Simulation summary

* the gas-phase reaction Hf(CH3O)(MeCp)2(CH3) + cyclo[NHSiH2NHSiH2] → Hf(cyclo[NSiH2NHSiH2])(CH3O)(MeCp)(CH3) + MeCpH, second reactant: a molecular model of a silazane ring of two Si; surface modeled: silicon nitride; MeCpH: 1-methylcyclopentadiene: ωB97X-D3(BJ) r_Hf–N (new bond in product 1) 2.04 Å, first-product Mayer bond order for the newly created Hf–N bond 0.96, q_Hf (Hirshfeld, product 1) 0.68 e, r_H–C (new bond in product 2) 1.11 Å, Mayer's bond order for the new hydrogen-carbon bond in the second-listed product 0.92
* gas-phase reaction Hf(N(CH3)2)3Cp + cyclo[OSiH2OSiH2] → Hf(OSiH2OSiH2N(CH3)2)(N(CH3)2)2Cp, second reactant: a molecular model of a siloxane ring of two Si; surface modeled: silica: ωB97X-D3(BJ) d(Hf-N) for the reacting bond of reactant 1 2.05 Å, Hf–N Mayer bond order in the first reactant (reacting bond) 1.04, Hirshfeld charge of Hf in the first reactant 0.63 e, internuclear distance of the reacting Si–O bond in the second reactant 1.68 Å, Mayer bond order (MBO) of the reactive Si–O bond in the second reactant 1.06, Hirshfeld charge of the reacting Si atom in the second reactant 0.5 e
* gaseous Hf(NEt2)2, name: bis(diethylamido)hafnium: ωB97X-D3(BJ) Hf–N distance (center to ligand) 2.046 Å, N–Hf–N valence angle 128 degrees
* gaseous Hf(NMe2)(OEt), name: (dimethylamido)(ethoxo)hafnium: ωB97X-D3(BJ) r(Hf-N) 2.012 Å, r(Hf-O) 1.899 Å, bond angle ∠(N–Hf–O) 130 degrees